compound	symmetry	system	theory	remark	result
m-zirconium oxide	-	fluorine–lanthanum defect pair (F_O–La_Zr), defect charge 0, O site with CN = 3, host d(O–Zr) = 2.05–2.16 Å	r²SCAN	-	q_Bader(O) averaged over 2 atoms 3.7 Å from the defect center -1.33 e; Bader charge of one O atom 3.8 Å from the defect center -1.35 e; Bader charge of one O atom 4.7 Å from the defect center -1.35 e; Bader charge of one O atom 4.9 Å from the defect center -1.35 e; Bader charge of one O atom 5.4 Å from the defect center -1.30 e
Si diffusion along the coincidence interface of Cu(111) with bcc Ta(110)	-	14:10 lattice match, 10.2° rotation, strains of 3.1% and -2.7% in Ta	r²SCAN	this method missed its lab check; an idealized interface	energy of substitutional Si above the most favourable Si configuration there 0.00 eV; energy of substitutional Si paired with an Cu-site vacancy, relative to the lowest-energy Si state there 0.34 eV; energy difference between the Si interstitial or interstitialcy and the most stable state of Si there 1.60 eV
(001)-oriented anatase TiO2/SiO2 superlattice	-	2 cation planes alternating with 1, at zero stress, C2/c space group, undistorted anatase axes ordered a ≤ b	PBEsol on r²SCAN+rVV10 geometries	not checked against measurements	avg. O Born effective charge (BEC, aa component) -2.55 e; average Z*bb(O) -2.55 e; average dynamical effective charge of oxygen in the c direction -2.24 e
the transition state for diffusion of O into the Al/Ru-terminated RuAl(110) surface	-	the most weakly bound atom of an adsorbed layer of 10.5 O atoms/nm² (8 per cell), with the others left on the surface, between its most stable site on the surface and that up to 2.15 Å deep	rev-vdW-DF2	the saddle leads to a state with another adatom moved	smaller of the two oxygen normal-mode frequencies transverse to the reaction path with the host immobilized 550 1/cm; higher of the two O vibrational frequencies perpendicular to the path (host atoms fixed) 593 1/cm
a free-standing (100) film of 6 cation layers cut from polar orthorhombic (Pca21) HfO2	-	polar axis c, 1×2 cell, bare, doped with 1 N for O and 1 F for O per 51 Å² cell, dopants in the outermost cation layer	r²SCAN on r²SCAN+rVV10 geometries	the same calculation in r2SCAN+rVV10 missed its lab check; the doped film is only metastable with the dopants in the middle	segregation energy relative to the middle of the film (negative if favorable) -0.901 eV per N
zincite (zinc(II) oxide)	-	sulfur–sulfur defect pair (S_O–S_O), charge +1, spin 1/2, about Cs symmetry, nucleus: Zn with 3 O at 1.93 to 1.94 Å and 1 S at 2.34 Å, 2.34 Å from the atom with the most spin, mean of 2 alike	HSE	this charge is never the stable one; the isotropic part lacks core polarization	⁶⁷Zn principal hyperfine coupling constant (smallest in magnitude) 2.21 MHz; intermediate-magnitude principal value of the ⁶⁷Zn hyperfine tensor -9.96 MHz; largest-magnitude principal value of the ⁶⁷Zn hyperfine tensor -12.4 MHz
V2AlC	P63/mmc	Be migration by the vacancy mechanism, on Al's site, paired with a vacancy of Al	optB86b-vdW on r²SCAN geometries	the same calculation in r2SCAN missed its lab check	Q at fixed vacancy concentration 0.86 eV
reactant-side complex (gas-phase protolysis, Ga(OH)2F + H2O → Ga(OH)3 + HF)	-	singlet spin state	PW6B95-D3(BJ)//ωB97X-D3(BJ)	not checked against measurements	H_rel (298 K, separated reactants as zero) -73.2 kJ mol⁻¹
zircon (ZrSiO4)	-	aluminum replacing silicon, charge 0, spin 1/2, about Cs symmetry, nucleus: Si with 4 O at 1.62 to 1.64 Å, 3.98 Å from the atom with the most spin	HSE	a lower, rearranged state exists; the isotropic part lacks core polarization	smallest-magnitude principal value of the ²⁹Si hyperfine tensor 0.73 MHz; ²⁹Si A-tensor principal component of second-largest magnitude 1.32 MHz; largest-magnitude principal value of the ²⁹Si hyperfine tensor 1.38 MHz
6-atom zinc cluster supported on hydroxylated α-Al2O3(0001) bearing 15.3 bridging OH per square nanometre	-	lowest-energy structure found, unreacted with the surface	GGA-PBEsol	the same calculation in r2SCAN+rVV10 missed its lab check	Eb = [n E_adatom/slab − E_cluster/slab − (n − 1) E_slab]/n 0.41 eV; reaction energy for cluster(N) → cluster(N−1) + isolated adatom, all adsorbed 0.50 eV; formation energy per atom relative to the bulk metal 1.04 eV; E_bind per atom, free-atom reference (positive = stable) 0.55 eV; energy cost of dividing into two surface-bound clusters with 4 and 2 atoms 0.79 eV; energy cost of dividing into two surface-bound clusters with 3 and 3 atoms 1.24 eV
4H-silicon carbide	-	magnesium–silicon defect pair (Mg_Si–Si_C), quasi-cubic (k) C and Si sites, total magnetic moment 1 μ_B for q = +1 and 0 μ_B for q = 0, metastable configuration for q = +1	HSE06 + one-dimensional multiphonon theory	one charge is never the lowest (negative U); from an extrapolated curve; depends on where the coupling is taken; such values missed their lab check badly, and real capture can be far faster	σp (direct multiphonon, 300 K, q = 0) 2.6e-14 cm²; σp (direct multiphonon, 150 K, q = 0) 3.2e-14 cm²; σp (direct multiphonon, 450 K, q = 0) 2.3e-14 cm²; hole capture coefficient Cp at 300 K by direct multiphonon capture, initial charge state 0 2.4e-07 cm³/s; thermal activation energy of σp near 300 K, hole capture by the defect in charge state 0 -0.01 eV
α-cristobalite SiO2(101) with 4.9 single silanols per nm²	-	reaction O-Ta(NMe2)4* + OH → O-Ta(NMe2)3(OH)* + NMe2 (ligand's substitution by a radical; following O-H* + Ta(NMe2)5 → O-Ta(NMe2)4* + HNMe2; the grafted Ta is bonded to one O of the surface), 1.63 nm² cell	HSE06-D3(BJ)//r²SCAN+rVV10	not checked against measurements	reaction energy ΔE, separated reactants → separated products -1.70 eV; energy of the adsorbed products relative to the separated reactants, before desorption -1.96 eV; desorption energy of the gas-phase product 0.26 eV
the reaction Ru(C6H6)(tmm)* → Ru(cyclo[CCHCHCHCHCH])(tmm)* + H* on Ru(0001) precovered with 3.1 tmm per nm²	-	1.59 nm² cell, tmm: trimethylenemethane	optB88-vdW//rev-vdW-DF2	the same calculation in rev-vdW-DF2 missed its lab check on clean surfaces' barriers; the barrier may be too high, as the path starts above the reactants' lowest state	barrier height from the adsorbed reactant to the transition state 2.02 eV; transition-state energy relative to the gas-phase reactant 1.30 eV
niobium diboride	P6/mmm, hexagonal	interstitial gold diffusion	optB86b-vdW on r²SCAN geometries	not checked against measurements; a lower path may be missing	migration barrier within the (001) plane 3.92 eV; upper bound on the migration barrier for three-dimensional diffusion 4.50 eV; formation energy of the highest transition state for Au migration, referenced to bulk Au 12.74 eV; diffusion barrier between interstitial sites, excluding paths that rest on a host atom's site 0.08 eV
LuAl3	Pm-3m, cubic	carbon–vacancy defect pair (C_i–Va_Al)	r²SCAN + defect scattering theory	not checked against measurements	Δρ0/c in the dilute limit 18.6 μΩ cm per at.%
a-Si2N2O (1.7 NH2 nm⁻², 3.4 OH nm⁻², 3.4 NH nm⁻²)	-	etch step (*O)2Si(OH)2 + H2O(g) → (*O)Si(OH)3 + *OH (H2O breaking the Si-O back bond, with a neighbouring group of the surface as the proton's relay; once the site has reacted with 1 H2O), scission of the 1.63 Å bond at the Si with starting Si-O bonds of 1.60, 1.63, 1.63 and 1.63 Å, in-plane cell area 1.18 nm²	HSE06-D3(BJ)//r²SCAN+rVV10	not checked against measurements; one patch of a glass that a learned potential made; one site of one small amorphous model; the surface is metastable, as it has a lower form	initial-state adsorption energy Ead (negative for binding) -0.75 eV; E(product) − E(separated reactants) at the best site found -0.96 eV